| formula | system | method | remark | ΔEB(Hf 4f7/2) relative to the substrate line [eV] |
|---|---|---|---|---|
| amorphous HfO2 with 6.7 OH per nm² | Hf atom (in C11H24HfN3; bonded to 3 N and 5 C, and to 2 O of the surface) of reacted HfCp(NMe2)3 (split into C9H17HfN2 (on O) and C2H7N (with H from the slab, with no bond to the surface)), coverage 0.84 per nm² | HSE06 ΔSCF on r2SCAN+rVV10 geometries | its lab check passed, but had no case like this; one small patch, and a learned potential made the glass; other products may be lower; less sure for a transition metal in a compound | -0.57 |